First-principles data

Task: estimate the HSE06 result for Ti3Nb2C4 (C2/m).
Answer: density of states within about 0.4 eV of the Fermi level 0.276 states/eV per atom

Task: estimate the WC result for a (100) slab of monoclinic SnHfSe2Te2 (C2/m) (film 18.6 angstroms in thickness).
Answer: work function 5.28 eV

Task: estimate the r2SCAN result for a (10-10) slab of hexagonal Hf-Ti-Al compound Hf2TiAl3 (P6_3/mmc) (film 4.6 angstroms in thickness).
Answer: surface energy 1.78 J/m²

Q: What does r2SCAN give for the Ru_Ti defect in L12 Pt3Ti (Pm-3m) (substituted fraction x = 1/8) (remark: doubtful)?
A: The density of states within about 0.4 eV of the Fermi level is 0.535 states/eV per atom.

Q: What does r2SCAN give for the Ge_Sn defect in tetragonal ordered MgSn0.5Si0.5P2 (I-4) (substituted fraction x = 1/8)?
A: The substitution energy is 0.11 eV.

Task: estimate the SevenNet-l3i5 (machine-learned potential) result for the Si_Ga defect in tetragonal Hf-Ti-Ga compound Hf2TiGa2 (P4/mbm) (substituted fraction x = 1/12).
Answer: substitution energy -0.95 eV

Q: What does PBEsol give for tetragonal barium indium phosphide BaInP (P4/nmm)?
A: The density of states within about 0.4 eV of the Fermi level is 0.343 states/eV per atom, the shear modulus (Hill average) is 18.37 GPa, the Young's modulus (Hill average) is 46.82 GPa, the elastic constant C11 is 60.83 GPa, the elastic constant C12 is 31.48 GPa and the elastic constant C13 is 9.03 GPa.

Task: estimate the r2SCAN result for tetragonal Ti-W-Al compound TiW5Al2 (P-4m2).
Answer: volume 15.4 Å³ per atom

Task: estimate the HSE06 result for a neutral Si-on-Ge antisite (site 6 of 7) in Ge7Si (Pm) (32-atom cell, Si-rich) (remark: doubtful: it includes the strain energy of another functional's geometry).
Answer: defect formation energy 0.04 eV

Task: estimate the MACE-MPA-0 (machine-learned potential) result for tetragonal Fe-Co-Pt-Ni compound FeCoPt4Ni2 (I4/mmm) (remark: without LO-TO splitting).
Answer: top optical phonon 234 cm⁻¹

Q: What does PBEsol give for tetragonal Fe-Rh-Pt compound FeRh5Pt4 (P4/mmm) (remark: not the ground state)?
A: The lowest optical phonon at the zone centre (negative if imaginary) is 48.89 cm⁻¹.

Q: What does WC give for tetragonal Nb-V-Ni-In compound NbVNi12In2 (I4/mmm)?
A: The density of states within about 0.4 eV of the Fermi level is 0.589 states/eV per atom.